Simulation summary

Task: estimate the PBE force theorem, Monte Carlo result for orthorhombic MnO in Cmc2_1, no. 36 (transition: Néel).
Answer: Néel temperature T_N from force-theorem exchange parameters 533 K
When MnO (Fm-3m) is measured, the Néel temperature is 120 K (approximate value).

Q: What does PBE force theorem, Monte Carlo give for rhombohedral FeCrO3 in R3c, no. 161 (transition: Néel)?
A: The Néel temperature T_N from force-theorem exchange parameters is 909 K.

Task: estimate the PBE force theorem, Monte Carlo result for orthorhombic MnFePt2 in Pmmm, no. 47 (transition: Néel).
Answer: Néel temperature T_N from force-theorem exchange parameters 947 K

Q: What does PBE force theorem, Monte Carlo give for trigonal Ni2PdO3 in P-3m1, no. 164 (transition: Néel)?
A: The Néel temperature T_N from force-theorem exchange parameters is 607 K.

Task: estimate the PBE force theorem, Monte Carlo result for perovskite KNiF3 in Pm-3m, no. 221 (transition: Néel).
Answer: Néel temperature T_N from force-theorem exchange parameters 534 K
When it is measured, the Néel temperature is 246 K (perovskite, single crystal).

Task: estimate the PBE force theorem, Monte Carlo result for MoClF2 in I41/amd (transition: Néel).
Answer: Néel temperature T_N from force-theorem exchange parameters 242 K

Q: What does PBE force theorem, Monte Carlo give for rhombohedral NiTcO3 in R3c, no. 161 (transition: Néel)?
A: The Néel temperature T_N from force-theorem exchange parameters is 570 K.

Task: estimate the PBE force theorem, Monte Carlo result for NiO in P63/mmc (transition: Néel).
Answer: Néel temperature T_N from force-theorem exchange parameters 639 K
In experiments on NiO (NaCl type, Fm-3m), the Néel temperature is 525 K.

Task: estimate the PBE force theorem, Monte Carlo result for Li3Mn2NiAs3 in P4/nmm (transition: Néel).
Answer: Néel temperature T_N from force-theorem exchange parameters 310 K

Task: estimate the PBE force theorem, Monte Carlo result for AgRuF7 in P21 (transition: Néel).
Answer: Néel temperature T_N from force-theorem exchange parameters 57 K

Task: estimate the PBE force theorem, Monte Carlo result for trigonal CsCoFeO4 in P312, no. 149 (transition: Néel).
Answer: Néel temperature T_N from force-theorem exchange parameters 1817 K